Calculated properties

crystal	space group	functional	result
ordered MgZr0.5Ti0.5O3	P4/mmm	rigid-ion Morse (force field)	G_VRH 93.12 GPa; Young's modulus (Voigt–Reuss–Hill average) 237.5 GPa; single-crystal elastic constant C11 299.7 GPa; single-crystal elastic constant C12 147.7 GPa; single-crystal elastic constant C13 79.79 GPa; single-crystal elastic constant C33 372.6 GPa
ordered Cs0.5Rb0.5Cl	P4/mmm	PET-MAD-S 1.6 (machine-learned potential)	ΔHf -2.24 eV atom⁻¹